Calculated properties

intermetallic Co3Pd2Fe3 (space group P3m1), on the lattice of Co3Pd2Ge3
functional: SCAN+rVV10
density of states within about 0.2 eV of the Fermi level: 0.697 states/eV per atom
spin polarisation near the Fermi level: -60.03 %
largest spin moment on one atom: 3.105 μB